r2SCAN+rVV10 gives tetragonal K2MnCl4Br2 in I4/mmm, tetragonal (+2.4% biaxial strain in the (001) plane) a magnetization M of 0.3 μB per atom.